With hybrid DFT (HSE06), we obtain for Sn2MgF6 (Pnnm, #58) a calculated lowest direct bandgap of 5.04 eV.
As measured, ZnSiAs2 (I-42d) has a band gap of 1.74 eV. Calculations on zinc silicon arsenide (P-4m2, #115) with DFT (r2SCAN) yield a calculated energy band gap of 0.5 eV.
Experimentally, MoO3 (Pnma) has an optical gap of 3.05 eV (direct edge, optical spectra). With hybrid DFT (HSE06), we obtain for MoO3 (Cm) a calculated energy band gap of 0.0 eV.
With DFT (r2SCAN), we obtain for Mo3Ni3BP2 (P-62m) a shear modulus of elasticity of 103 GPa and an E of 275 GPa.
Calculations on K2Sn2S5 (C2/c) with r2SCAN+rVV10 yield a net spin moment of 0.0 Bohr magnetons per atom.
With hybrid DFT (HSE06), we obtain for AgFr2AsBr6 (P4mm, #99) a calculated energy band gap of 0.7 eV.
Calculations on double perovskite lanthanum zinc titanate with r2SCANh yield a formation energy from the elements of -3.3 eV per atom.
Calculations on GdZnSi (P-6m2) with DFT (r2SCAN) yield a ΔV per inserted H atom of 1.0 Å^3.